First-principles data

Compound & Case & Theory & Remark & Zirconium 3d5/2 ionisation energy referred to the adsorbate-free surface's vacuum level after calibration against a single measured line [eV] \\
\hline
hydroxylated m-ZrO$_2$($\bar{1}$11) at a bridging OH coverage of 4.5 nm⁻² & surface Zr atom (bonded to 6 O, and to N of the adsorbate; 1.5 Å below the adsorbate-free surface's top heavy atom) beside intact adsorbed pyridine, coverage 0.75 per nm² & HSE06 ΔSCF on r²SCAN+rVV10 geometries & its lab check passed, but had no case like this; its calibration, in a metal, may not carry over; less sure for a transition metal in a compound & 185.90 \\